First-principles data

A surface Mo atom (bonded to 10 Mo, and to N of the adsorbate; 0.1 Å above the adsorbate-free surface's top heavy atom) beside the adsorbed product of the step NMe2* → MeN=CH2* + H* (earlier: NMe2 is adsorbed alone) on clean Mo(110) (coverage 0.89 per nm²) was studied in PBEsol ΔSCF on r²SCAN+rVV10 geometries (remark: its lab check passed, but had no case like this; the product may have lower forms), where its Mo 3d5/2 binding energy (referenced to the Fermi level, calibrated to one measured line) equals 227.80 eV and its Mo 3d5/2 chemical shift referenced to the substrate's own Mo 3d5/2 line equals -0.09 eV.